Simulation summary

Formula; Functional; Remark; Result
melt-quenched amorphous 75ZnO-14HfO2-11SnO2 (mol%); r²SCAN+rVV10; a learned potential made the glass; "mass per unit volume 6.554 g/cm^3; Young's modulus E 109 GPa; mean number of nearest neighbours around a cation 4.72; average nearest-neighbor bond length 2.021 Å; ΔE_form -1.99 eV/atom"
melt-quenched amorphous 84.4SiO2-8.7La2O3-6.9B2O3 (mol%); r²SCAN+rVV10; a learned potential made the glass; "mass per unit volume 2.957 g/cm^3; Young's modulus E 59.0 GPa; mean number of nearest neighbours around a cation 4.25; average nearest-neighbor bond length 1.801 Å; ΔE_form -3.03 eV/atom"
amorphous As24Sb15Ge6Se55; HSE06; a learned potential made the glass; calculated band gap (tail states excluded) 2.06 eV
melt-quenched amorphous 67.1SnO2-22Ga2O3-11GeO2 (mol%); r2SCAN; a learned potential made the glass; dielectric constant κ (static) 13.4
melt-quenched amorphous 62.9In2O3-27.6WO3-9.5Ga2O3 (mol%); r2SCAN; a learned potential made the glass; dielectric constant κ (static) 17.2
melt-quenched amorphous Ge29Si19Se52; r²SCAN+rVV10; a learned potential made the glass; "mass per unit volume 4.020 g/cm^3; Young's modulus E 25.1 GPa; average CN 2.97; average nearest-neighbor bond length 2.398 Å; ΔE_form -0.205 eV/atom"
melt-quenched amorphous Ge14Se69Te11S6; r²SCAN with HSE06's shift; a learned potential made the glass; refractive index at 1550 nm 2.669
amorphous Al65Zr24Si11 oxide; r²SCAN+rVV10; a learned potential made the glass; "mass per unit volume 3.679 g/cm^3; Young's modulus E 128 GPa; mean number of nearest neighbours around a cation 4.89; average nearest-neighbor bond length 1.889 Å; ΔE_form -3.29 eV/atom"
amorphous Bi39Pb24Te37 oxide; r²SCAN+rVV10; a learned potential made the glass; "mass per unit volume 7.418 g/cm^3; Young's modulus E 36.2 GPa; mean number of nearest neighbours around a cation 4.72; average nearest-neighbor bond length 2.244 Å; ΔE_form -1.24 eV/atom"
amorphous In54Sn29W17 oxide; r2SCAN; a learned potential made the glass; dielectric constant κ (static) 15.9
melt-quenched amorphous 35ZrO2-65TeO2 (mol%); r2SCAN; a learned potential made the glass; dielectric constant κ (static) 18.4
melt-quenched amorphous 53HfO2-47TiO2 (mol%); r²SCAN with HSE06's shift; a learned potential made the glass; "calculated band gap energy by the Tauc method 4.27 eV; refractive index at 633 nm 2.238"